D0a MoNi₃, r2SCAN cell and atomic positions, with b > c > a by PBEsol + Boltzmann transport with a constant mean free path (remark: not checked against measurements) => transverse orbital magnetoresistance Δρ/ρ (averaged over three axes, with field times mean free path at 100 T nm) 0.99 %, transverse orbital magnetoresistance Δρ/ρ (averaged over three axes, with field times mean free path at 1000 T nm) 30 %, longitudinal orbital magnetoresistance Δρ/ρ (averaged over three axes, with field times mean free path at 100 T nm) 0.42 %, longitudinal orbital magnetoresistance Δρ/ρ (averaged over three axes, with field times mean free path at 1000 T nm) 14 %
gas-phase DEA reaction RhH(PF₃) + e⁻ → Rh(PF₃) + H⁻ by r²SCAN-D4//ωB97X-D3(BJ) (remark: not checked against measurements) => thermochemical threshold energy at 0 K 2.20 eV
wurtzite AlN with B on 4.17% of the cation sites and Gd on 4.17% of the cation sites, stress-free, one quasi-random Al44B2Gd2N48 cell by HSE (remark: the same calculation in r2SCAN+rVV10 missed its lab check) => optical permittivity perpendicular to c 4.33, optical permittivity along c 4.47
bare (0001) surface of β-Si₃N₄, etch step CF3I(g) → CF2 (on 1 N) + F (on 1 Si) + I (on 1 Si) (CF3I breaking its C-I bond), 1.50 nm² slab model by RPBE//r²SCAN+rVV10 (remark: not checked against measurements; the surface is metastable, as it has a lower form) => adsorption energy before reaction (negative if bound) -0.42 eV, reaction energy (from the separated reactants to the product) -3.53 eV